Simulation summary

| crystal | space group | system | method | result |
|---|---|---|---|---|
| Al$_2$Ga$_2$N$_3$P | P3m1, #156 | - | HSE06 hybrid DFT | density of states within about 0.2 eV of the Fermi level 0.035 states/eV per atom |
| Z phase (CrNbN) | - | [100], [001] shear strain component = +4.5% | DFT (PBEsol) | density of states within about 0.2 eV of the Fermi level 0.382 states/eV per atom; energy relative to the unstrained cell 8.856 meV/atom; shear stress 5.739 GPa |
| SnZrCu | P6$_3$mc, #186 | - | r2SCAN meta-GGA | density of states within about 0.2 eV of the Fermi level 0.374 states/eV per atom; Drude plasma energy (mean over directions) 2.843 eV; Drude plasma energy (in the basal plane) 1.823 eV; Drude plasma energy (along c) 4.195 eV; resistivity times mean free path, ρλ (mean over directions) 24.82 10⁻¹⁶ Ω m²; resistivity times mean free path, ρλ (in the basal plane) 57.12 10⁻¹⁶ Ω m² |
| Co$_4$HfSc | F$\bar{4}$3m, #216 | - | r2SCAN meta-GGA | density of states within about 0.2 eV of the Fermi level 1.060 states/eV per atom; Drude plasma energy (mean over directions) 3.250 eV; resistivity times mean free path, ρλ (mean over directions) 11.13 10⁻¹⁶ Ω m² |
| ordered Mo$_{0.5}$W$_{0.5}$Ge$_2$ | Cmmm, #65 | - | SCAN+rVV10 | density of states within about 0.2 eV of the Fermi level 0.160 states/eV per atom |
| L12 Pt$_3$Hf | - | - | r²SCAN+SOC | density of states within about 0.2 eV of the Fermi level 0.054 states/eV per atom |
| VMgGe | P4/nmm, #129 | - | r2SCAN meta-GGA | density of states within about 0.2 eV of the Fermi level 0.528 states/eV per atom |
| GaLa$_2$Te | R$\bar{3}$m, #166 | - | r2SCAN meta-GGA | density of states within about 0.2 eV of the Fermi level 0.611 states/eV per atom; mean Fermi velocity 3.677 10⁵ m/s; Drude plasma energy (mean over directions) 2.682 eV; Drude plasma energy (in the basal plane) 3.056 eV; Drude plasma energy (along c) 1.706 eV; resistivity times mean free path, ρλ (mean over directions) 27.16 10⁻¹⁶ Ω m² |